bare Mo(110), reaction CF3COOH → C2OF3* + O* + H* (in which further bonds part too), 1.12 nm² cell, gas at 10 Pa | transition-state theory on optB88-vdW//r²SCAN+rVV10 (remark: r2SCAN+rVV10 missed its lab check on sticking probabilities) | Arrhenius activation energy of the reaction from the adsorbed state (250 °C) 0.51 eV | log10 of the rate constant of the reaction from the adsorbed state in s⁻¹ (250 °C) 8.3 | log10 of the reaction probability per collision (250 °C) 0.0